DFT results

Formula, Case, Method, Remark, Length of the new Cl-Hf bond in the product [Å]
amorphous HfO2 with a surface F density of 6.7 nm⁻², "reaction F* + HfCl4 → Cl* + HfFCl3, surface cell area 1.19 nm²", r2SCAN+rVV10, one patch of a glass that a learned potential made; the slab has a lower form, 2.35